First-principles data

Crystal	Case	Theory	Mean atomic volume [Å³/atom]
wurtzite GaSb	+2.4% uniaxial deformation along [11-20]	SevenNet-l3i5 (machine-learned potential)	30.2